| Formula | Space group | System | Theory | Remark | Result |
|---|---|---|---|---|---|
| silanol-terminated alpha-quartz SiO2 (0001) surface (9.7 geminal OH/nm²) after a HCl uptake of 4.2 molecules/nm² | - | 1.44 nm² cell | HSE06//r2SCAN+rVV10 | - | shift of the vacuum level from the unmodified surface (against the potential deep in the slab) 0.80 eV |
| tetragonal AsLaNiO | P4/nmm, #129 | r2SCAN structure | HSE06 + Boltzmann transport with a constant mean free path | the same calculation in r2SCAN missed its lab check; the mean Hall coefficient's sign depends on the scattering that is assumed; so anisotropic that a polycrystal's value can lie far from the mean; numerically unsure, as it hardly conducts in one direction | apparent carrier density from the size of the mean Hall coefficient at 295 K 18.5 ×10²² cm⁻³ |
| dissociation step SiBr3N(CH3)2(a) → N(CH3)2(a) + SiBr3(a) on the Si-terminated (10-11) slab of hexagonal MoSi2 | - | - | r2SCAN+rVV10//rev-vdW-DF2 | not checked against measurements; the surface itself rearranges | reaction energy (each species adsorbed separately) -0.80 eV |
| gas-phase reaction BMe2(iBu) → BHMe2 + Me2C=CH2 | - | - | CCSD(T)//ωB97M-V | the same calculation in ωB97M-V missed its lab check | activation enthalpy at 298 K (one step) 120.5 kJ/mol |
| dissociative electron attachment to gas-phase VOBr yielding O⁻ and VBr | - | - | CCSD(T)//ωB97X-D3(BJ) | not checked against measurements; some of this molecule's thresholds have a large triples correction | thermochemical threshold energy at 0 K 5.39 eV |
| surface reaction AlH(CH3)2(ads) + RhCl(CO)2(ads) → AlH(CH3)2Cl(ads) + Rh(CO)2(ads) on Al/Rh-terminated RhAl(110) | - | - | RPBE//rev-vdW-DF2 | this method puts whole depositions too far uphill; a bond is so stretched that an adsorbate may be little more than its pieces | reaction energy (each species adsorbed separately) -0.72 eV |
| Hf/N-terminated HfN(100) with adsorbed CH3NH2 | - | - | detailed balance with unit sticking on optB88-vdW//rev-vdW-DF2 | the same calculation in rev-vdW-DF2 missed its lab check on binding energies; the program warned about an electronic state | log10 of the desorption rate constant in s⁻¹ (200 °C) 3.7; log10 of the desorption rate constant in s⁻¹ (300 °C) 5.8; log10 of the desorption rate constant in s⁻¹ (400 °C) 7.3 |
| Si-N cleavage reaction in silicon nitride wet etching by aqueous OH⁻ (model cluster Si(NH2)2F-NHSiH3) | - | 1 further explicit water, etchant at 1 mol/L, associative path | PBE0-D3(BJ)/SMD//B3LYP-D4 | this method missed its lab check; with so few waters the separated reactants lie too high, so the etchant seems too reactive | Gibbs energy of the reactant complex relative to the separated reactants (25 °C) 15.9 kJ/mol; Gibbs energy of the first transition state relative to the separated reactants (Si-O forms, 25 °C) 42.8 kJ/mol; Gibbs energy of the first intermediate relative to the separated reactants (adduct, 25 °C) -19.2 kJ/mol; Gibbs energy of the second intermediate relative to the separated reactants (adduct, 25 °C) 19.2 kJ/mol; Gibbs energy of the product complex relative to the separated reactants (25 °C) -38.5 kJ/mol |